{"formula": "PbSnPF", "sg": "Amm2", "case": "at 1 GPa", "xc": "PBEsol", "unit-cell edge length a [Å]": 3.746, "unit-cell parameter b [Å]": 3.730, "c lattice constant [Å]": 12.46, "mass per unit volume [g/cm3]": 7.171, "mean distance to the closest neighbouring atom [Å]": 2.605, "shortest bond length from P to its first coordination sphere [Å]": 2.491}
{"formula": "GaInSeTe", "case": "two-dimensional crystal", "xc": "PBEsol", "unit-cell edge length a [Å]": 4.008, "mean distance to the closest neighbouring atom [Å]": 2.619, "vertical height h between the lowest and highest atoms [Å]": 5.206, "shortest bond length from In to its first coordination sphere [Å]": 2.602, "maximum distance from In to its first-shell neighbors [Å]": 2.779}
{"formula": "Sn5Eu2Tm", "sg": "Cmcm", "xc": "PBE+U", "unit-cell edge length a [Å]": 10.38, "unit-cell parameter b [Å]": 8.340, "c lattice constant [Å]": 10.48}
{"formula": "NbBiBr8", "sg": "C2/m", "case": "+0.75% biaxial strain in the (001) plane", "xc": "PBE+D3(BJ)", "unit-cell edge length a [Å]": 12.17, "unit-cell parameter b [Å]": 8.100, "c lattice constant [Å]": 8.858, "mass per unit volume [g/cm3]": 4.812, "mean distance to the closest neighbouring atom [Å]": 2.603, "shortest bond length from Bi to its first coordination sphere [Å]": 2.756}